Simulation summary

Calculations on monoclinic C8H8BrNO2 [P2_1/c] with r2SCAN+rVV10 yield a computed band gap of 3.62 eV.